{"formula": "CuH", "sg": "P63mc", "case": "electrons", "xc": "HSE06 + spin-orbit coupling", "peak relaxation-time-normalized power factor at 300 K [×10¹⁰ W/(m K² s)]": 9.3, "peak relaxation-time-normalized power factor at 600 K [×10¹⁰ W/(m K² s)]": 26, "peak relaxation-time-normalized power factor at 900 K [×10¹⁰ W/(m K² s)]": 52}